{"compound": "CH3N(CH)CH2CH2N(CH3)CH3 on the Al/Co-terminated (110) surface of CoAl", "method": "rev-vdW-DF2", "remark": "some starts fell apart, so it may be short-lived", "shortest C–Co bond length between adsorbate and surface [Å]": 1.86, "shortest C–Al bond length between adsorbate and surface [Å]": 2.53, "shortest H–Co bond length between adsorbate and surface [Å]": 1.55, "intra-adsorbate C–H bond length [Å]": 1.29, "longest intra-adsorbate C-N bond length [Å]": 1.48, "internal C-C bond length of the adsorbate [Å]": 1.53}
{"compound": "gaseous Fe(CO)3(SMe2)", "system": "name: tricarbonyl(dimethyl sulfide)iron", "method": "binary-encounter-Bethe (BEB) theory on Hartree-Fock orbitals with an ωB97M-V threshold", "remark": "not checked against measurements; Hartree-Fock's electronic state may differ from DFT's; a ground state's spin is unsure", "total electron impact ionisation cross-section at 8 eV [Å²]": 0.260, "total electron impact ionisation cross-section at 10 eV [Å²]": 0.717, "total electron impact ionisation cross-section at 12 eV [Å²]": 1.21, "total electron impact ionisation cross-section at 15 eV [Å²]": 2.21, "total electron impact ionisation cross-section at 20 eV [Å²]": 5.20, "total electron impact ionisation cross-section at 30 eV [Å²]": 11.1}
{"compound": "CoH(PF3)4 surface species on a CoSi2(111) slab with silicon termination", "method": "optB88-vdW//rev-vdW-DF2", "remark": "the same calculation in rev-vdW-DF2 missed its lab check", "adsorption energy, with more negative values meaning stronger binding [eV]": -0.75, "formation energy w.r.t. Co(s) + HF(g) + PH3(g) + H2(g) [eV]": -8.95}
{"compound": "OH adlayer on Si-terminated Mo3Si(110)", "system": "lateral cell area: 1.35 nm²", "method": "optB88-vdW//rev-vdW-DF2", "remark": "not checked against measurements; lies above a mixture of thinner and denser layers in rev-vdW-DF2", "E_form per adsorbate (mean, 3.0 nm⁻², reference states H2O(g), H2(g)) [eV]": -0.91, "E_form per adsorbate (mean, 5.9 nm⁻², reference states H2O(g), H2(g)) [eV]": -0.90}
{"compound": "reaction SiH2(OH)-SiF3 + F⁻ (Si-Si cleavage, aqueous, Si cluster model)", "system": "associative pathway, 3 additional explicit waters, etchant concentration 1 mol/L", "method": "PBE0-D3(BJ)/SMD//B3LYP-D4", "remark": "this method missed its lab check", "Gibbs energy change ΔG for forming the prereaction complex from the separated reactants at 25 °C [kJ mol⁻¹]": 17.3, "ΔG of TS1 for Si-F bond formation at 25 °C with respect to the separate reactants [kJ mol⁻¹]": 36.2, "Gibbs free energy of the first intermediate (adduct) relative to the separated reactants at 25 °C [kJ mol⁻¹]": 0.5, "Gibbs free energy ΔG at 25 °C of the second transition state, in which the Si–Si bond breaks, referenced to infinitely separated reactants [kJ mol⁻¹]": 12.0, "G(INT2) − G(separated reactants) at 25 °C (bond broken, new group on the center) [kJ mol⁻¹]": 9.2, "ΔG(INT3) vs. separated reactants (bond broken, new group on the center, 25 °C) [kJ mol⁻¹]": 18.1}
{"compound": "In-Ga-Zn oxide (amorphous, 1:4:1 metal atomic ratio)", "system": "Ga atom (bonded to 4 O; 2.93 Å from the defect) at interstitial H (charge -1; as a hydroxyl; nearest metals Ga at 2.4 Å, Ga at 2.5 Å, Ga at 2.9 Å, In at 3.1 Å and Ga at 3.3 Å)", "method": "DFT (r2SCAN)", "remark": "such values missed their lab check; a learned potential made the glass; metals trap two of the electrons, and in HSE06 such forms are almost never as stable as charge +1; the sign means little, as η is near 1", "NQCC C_Q for Ga-71 [MHz]": 19.9, "EFG asymmetry parameter η": 0.98}
{"compound": "organosilicate glass (SiCOH) with 25% of its bridges as Si-CH2-Si (Si32C16O48H32 model)", "system": "reaction Si-O + H2O → Si-OH + H-O of one molecule with one Si-O bond, for one representative 1.63 Å Si–O bond, attacked Si coordinated by 4 O, leaving O by 2 Si, Si–O–Si angle 144°", "method": "transition-state theory on r2SCAN+rVV10", "remark": "not checked against measurements; the glass is a bond-switching model; rough, as the saddle's unstable mode wasn't resolved; no tunnelling or back reaction", "lg A at 900 °C (prefactor A in s⁻¹, incl. ZPVE contribution)": 10.4}
{"compound": "HN(CH3)2_ads → N(CH3)2_ads + H_ads on silicon-terminated TaSi2(10-12)", "method": "RPBE//rev-vdW-DF2", "forward activation barrier from the adsorbed reactant [eV]": 1.17, "energy of the activated complex relative to the reactant in the gas phase [eV]": 0.68}
{"compound": "a Si dangling bond (backed by two Si and one O) near the interface of HfO2 on Si(001)", "system": "0.4 Å into the Si from interface 1, the upper (001) face of Si against HfO2, total charge 0, reaction: Si• + HF → Si-F + H", "method": "HISS", "remark": "one path at one site in one model; the released atom ends up bonded, not free; an end point may not be fully relaxed; not checked against measurements", "relative energy of the final state (zero: separated neutral dangling bond and HF gas molecule) [eV]": -0.91, "reaction energy from isolated reactants to isolated products [eV]": -0.27}
{"compound": "In-Ga-Zn oxide (amorphous, 1:3:2 metal atomic ratio)", "system": "Zn atom (bonded to 4 O; 3.53 Å from the defect) at interstitial H (charge -1; as H on metal; nearest metals Ga at 1.5 Å, Zn at 2.6 Å, Ga at 3.0 Å, Ga at 3.0 Å and Ga at 3.1 Å)", "method": "DFT (r2SCAN)", "remark": "not checked against measurements; a learned potential made the glass; usually not the lowest form at this charge; without the cell's charged background, about 0.2 eV higher per unit of positive charge; with the core hole its sign may differ", "Zn 1s XPS binding energy shift (initial-state approximation) referenced to the mean of all Zn sites in the defect-free film [eV]": -0.18, "Zn 1s binding energy shift without final-state effects, relative to the same atom in the absence of the defect [eV]": -0.18}
{"compound": "a-Si3N4 with 4.3 NH2/nm² and 4.3 NH/nm²", "system": "dichlorobis(cyclopentadienyl)hafnium adsorbed on a full inhibitor layer of acetic acid (bound by AcOH + NH2* → C2H3O2* + NH3; 4.3 per nm²), 10 Pa gas pressure, 1.16 nm² cell", "method": "transition-state theory on rev-vdW-DF2//r2SCAN+rVV10", "remark": "not checked against measurements; one patch of a glass that a learned potential made; the slab has a lower form; with estimated vibrations", "log10 θ_mol,eq (fractional, non-reactive) at 250 °C": -7.1}
{"compound": "unsupported 8-cation-layer (101) slab cleaved from ferroelectric o-HfO2 (Pca21)", "system": "polarization along c, 1 NH2⁻ adsorbed on the positive surface and 1 H⁺ on the negative surface per 36 Å² cell", "method": "one-shot HSE06 on r2SCAN+rVV10 orbitals and geometries", "remark": "not checked against measurements; sensitive to the arrangement of H; the k-mesh can miss a band edge", "electron affinity E_vac − EC (bulk EC, surface with positive bound polarization charge) [eV]": 1.10, "electron affinity χ of the negatively poled surface, referenced to the bulk conduction band minimum [eV]": 0.75}